DFT (PBEsol) gives Ga on Fe's site in bcc Fe in Im-3m a site-projected magnetic moment at the solute, μ_solute of 0.0 μ_B and a difference in total spin moment between the defective and perfect supercells, M(defect) − M(perfect) of -3.2 μ_B.
DFT (PBEsol) predicts that a Mn-vacancy complex (V_Ti–Mn_Ti) in alpha-titanium (in the lowest-energy configuration along its migration path) has a site-projected magnetic moment at the solute, μ_solute of 2.7 μ_B and a difference in total spin moment between the defective and perfect supercells, M(defect) − M(perfect) of 2.8 μ_B.